DFT results

compound & symmetry & case & functional & result & measured \\
\hline
tetragonal LiIn5S4Se4 & P-42m & -1% uniaxial strain along [110] & GW (G₀W₀@HSE06) & calculated lowest direct band-gap energy E_dir 2.484 eV & - \\
chalcopyrite AgAlSe2 & - & - & HSE03 & calculated electronic band gap 2.12 eV & band gap = 2.55 eV (chalcopyrite) \\
tetragonal indium tin arsenide (InSnAs) & I4mm & - & DFT-PBEsol & density ρ 7.219 g/cm^3; ⟨dNN⟩ 2.993 Å; a-axis length 3.551 Å; unit-cell edge length c 11.25 Å; ⟨dNN⟩ (As site, 12-fold coordination) 3.193 Å & - \\
monoclinic CsGdSeS & P2/m & - & DFT-r2SCAN & K0 40 GPa & - \\